Calculated properties

* gas-phase reaction WF6 + SiH3OSiOSiH3 → W(SiF(OSiH3)2)F5, second reactant: a molecular model of a twofold Si, which is a silylene; surface modeled: silica: ωB97X-D3(BJ) distance in the product between the formerly bonded W and F atoms 3.44 angstrom, Mayer's bond order for the ruptured tungsten-fluorine bond in the reaction product 0.00, newly formed W–Si bond distance in the product 2.55 angstrom, Mayer bond order of the product's new tungsten–silicon bond 0.86, newly formed Si–F bond distance in the product 1.58 angstrom, Mayer bond order of the product's new silicon–fluorine bond 1.22
* gaseous SnMe(OH)3, name: trihydroxo(methyl)tin: r²SCAN-D4//ωB97X-D3(BJ) (remark: not checked against measurements) VIE 9.95 eV, adiabatic IP 9.62 eV, adiabatic electron affinity Eea 0.59 eV, vertical electron detachment energy of the anion 1.96 eV
* reaction C6H6* → CHCHCHCHCHCH* on Mo(110): r²SCAN+rVV10//rev-vdW-DF2 (remark: not checked against measurements) reaction energy E_rxn, non-interacting separate adsorbates -0.33 eV
* Mn at the Σ9 (114)[1-10] symmetric tilt grain boundary in fcc Rh, one solute atom per 1.23 nm²: r2SCAN (remark: only its sign was checked against measurements; the host has moments that may be an artifact; the fracture surfaces are metastable) change in Griffith work of interfacial separation per solute atom (Rice-Wang, negative if embrittling), solute at the energetically preferred site on either fracture surface -0.12 eV, change in work of separation per unit area (solute at its most stable site on either fracture surface) -0.02 J m-2
* otherwise H-covered Si(001)-2×1 with rebonded SB steps, reaction SiH2Cl2(g) → SiH2Cl* + Cl* (dissociative adsorption) at two neighbouring rebonded atoms at a step's foot (bare Ge and bare Ge), 4.73 nm² cell: transition-state theory on HSE06-D3(BJ)//r²SCAN+rVV10 (remark: r2SCAN+rVV10 missed its lab check on barriers) common logarithm of the rate constant in s⁻¹ for the adsorbed reactant to cross the barrier at 800 °C 11.1, common logarithm of the rate constant in s⁻¹ for the adsorbed reactant to cross the barrier at 1000 °C 11.2
* O vacancy close to the interface between Al2O3 and 4H-SiC(0001), 2.2 Å inside the a-Al2O3 layer, measured from interface 2 with the C-face (000-1) of 4H-SiC, site bonded to 3 Al atoms: HISS (remark: one site in one model; a metastable level in HSE06; includes a wider rearrangement of the stack; the same calculation in HSE06 missed its lab check) +1/0 trap level above the valence band edge of 4H-SiC 2.16 eV
* otherwise H-covered Si(110), reaction SiH2Cl2(g) → SiH2Cl* + Cl* (dissociative adsorption) at two bonded surface atoms (bare Si and bare Si), 1.25 nm² cell: transition-state theory on RPBE//r²SCAN+rVV10 (remark: r2SCAN+rVV10 missed its lab check on barriers) log10(rate/s⁻¹) per free site from the gas at 1 Torr, 400 °C -2.2, log10(rate/s⁻¹) per free site from the gas at 1 Torr, 600 °C -1.4, log10(rate/s⁻¹) per free site from the gas at 1 Torr, 800 °C -0.9, log10(rate/s⁻¹) per free site from the gas at 1 Torr, 1000 °C -0.5
* the reaction cyclo[CH(O)CHCHCHCHCH]* → C6H6* + O* on Ir(211): RPBE//rev-vdW-DF2 (remark: not checked against measurements) reaction energy E_rxn, non-interacting separate adsorbates -1.12 eV
* CsCl-type ruthenium monosilicide (Pm-3m): TASK (remark: not checked against measurements) G/A (ballistic) across (001) 0.382 ×10¹⁵ S/m², G/A (ballistic) across (110) 0.377 ×10¹⁵ S/m², G/A (ballistic) across (111) 0.379 ×10¹⁵ S/m², orientation-averaged ballistic conductance per unit area 0.378 ×10¹⁵ S/m²
* gas-phase EI fragmentation pathway BH(NH2) + e⁻ → B(NH2) + H⁺ + 2e⁻: PBE0-D3(BJ)//ωB97X-D3(BJ) (remark: not checked against measurements) thermochemical reaction threshold ΔE(0 K) 16.78 eV
* an isolated pair of neutral Ge and Cd atoms, lowest electronic state found, spin-unrestricted: scalar-relativistic r²SCAN number of excess majority-spin electrons at a distance of 1.4 Å 2, number of excess majority-spin electrons at a distance of 1.5 Å 2, number of excess majority-spin electrons at a distance of 1.6 Å 2, number of excess majority-spin electrons at a distance of 1.8 Å 2, number of excess majority-spin electrons at a distance of 2 Å 2, number of excess majority-spin electrons at a distance of 2.2 Å 2
* layered hexagonal phase of Ga0.75Sc0.25N with a gadolinium cation fraction of 8.33%, constrained to stay flat, σ = 0, single SQS configuration, Ga32Sc12Gd4N48: r2SCAN (remark: not checked against measurements) cell length a 3.480 angstrom, c-axis length 4.655 angstrom